Simulation summary

With HSE06, we obtain for a Ga substitutional on Si in alpha-quartz SiO2 [P3221, #154] (charge +1, spin 1, about C1 symmetry, nucleus: O with 1 Si at 1.61 Å and 1 Ga at 1.74 Å, 2.86 Å from the atom with the most spin) (remark: HSE06, which gave the structure, may spread the hole too far) a principal ¹⁷O hyperfine value (smallest in size) of -3.36 MHz, a principal ¹⁷O hyperfine value (middle in size) of 5.07 MHz, a principal ¹⁷O hyperfine value (largest in size) of -11.5 MHz and a core-polarization part of the isotropic ¹⁷O hyperfine coupling of 6.71 MHz.